DFT results

MnCr2IrO8 (space group Cmmm)
functional: r2SCAN+U
states at the Fermi level per eV per atom of its element (Mn 3d): 0.064
states at the Fermi level per eV per atom of its element (Cr 3d): 0.50
states at the Fermi level per eV per atom of its element (Ir 5d): 0.33
states at the Fermi level per eV per atom of its element (O 2p): 0.19

SrCoP2O8 (space group C2/m, #12)
functional: r2SCAN+U
hole mass (along b): 1.2 m_e
hole mass (at 6° from [10−1]): 1.9 m_e
hole mass (at 3° from [101]): 12 m_e

TbLa2Cs3S6 (space group C2/m, #12)
functional: DFT-HSE06
remark: 4f levels left out
calculated least direct gap: 3.39 eV

Rh (elemental rhodium) (space group Cmcm, #63)
functional: DFT-r2SCAN
width of hyperbolic range: 0.00 eV
mean interband ε2 from 800 to 2500 nm: 106